Computed values

Within r²SCAN, hexagonal Ba₅Ga₅Bi (No. 187) is found to have a Re(ε) at 633 nm of 0.59 and an imaginary relative permittivity (2nk) at 633 nm of 18. monoclinic ScNi₈P₂ (No. 12) was studied in r²SCAN, where its Re(ε) at 633 nm equals -6.4 and its imaginary relative permittivity (2nk) at 633 nm equals 19. LaRh2B2 (Fddd) was studied in r²SCAN, where its Re(ε) at 633 nm equals 9.5 and its imaginary relative permittivity (2nk) at 633 nm equals 13. Within r²SCAN, hexagonal LaNi₃Zn₂ (No. 191) is found to have a Re(ε) at 633 nm of -6.8 and an imaginary relative permittivity (2nk) at 633 nm of 15.